First-principles data

According to DFT-r2SCAN, the (110) surface plane of RhIrTeO6 [P42nm, tetragonal] has a surface energy of 0.88 J/m2.